A sheet of In4Te2SeS in Pm (1 layer) was studied in PBE+D3(BJ), where its enthalpy of formation equals -0.32 eV/atom.

Within SevenNet-l3i5 (machine-learned potential), a (100) slab of Co<sub>2</sub>NiSi<sub>6</sub> in I4/mmm (film 7.6 angstroms in thickness) is found to have an E<sub>surf</sub> of 1.49 J/m2.

Within DFT-LDA, a (100) slab of PtNiSi<sub>2</sub> in Pmn2<sub>1</sub> (film 7.0 angstroms in thickness) is found to have an electronic DOS in a window of about ±0.2 eV centered on the Fermi energy of 0.408 states/eV per atom.

Within PBE+D3(BJ), a (11-20) slab of wurtzite indium mononitride in P6<sub>3</sub>mc (film 5.4 angstroms in thickness) is found to have an E<sub>vac</sub> − E<sub>VBM</sub> of 5.14 eV.

BaPbAlTaO<sub>6</sub> in F-43m was studied in MACE-MPA-0 (machine-learned potential), where its volume equals 12.8 Å³/atom.

Within SevenNet-0 (machine-learned potential), Ta<sub>4</sub>Nb<sub>2</sub>N<sub>3</sub> in C2/m is found to have a Voigt–Reuss–Hill shear modulus of 87.91 GPa, a polycrystalline Young's modulus (Hill) of 240.2 GPa and a VRH Poisson's ratio of 0.366.

Within DFT (PBE), Fe substituting for Co in C15 TaCo2 in Fd-3m (1 in 16) is found to have an energy of substitution of 0.00 eV.

Sb substituting for Ti (site 1 of 2) in HfZrTi2O8 in Imm2 (1 in 6) was studied in DFT (PBE), where its lattice parameter along the a axis equals 6.757 Å, its b-axis length equals 6.781 Å, its length of lattice vector c equals 6.279 Å, its ⟨d⟩ from the doped site to its 6 NNs equals 2.092 Å and its per-atom volume change ΔV/V<sub>0</sub> equals 1.740 %.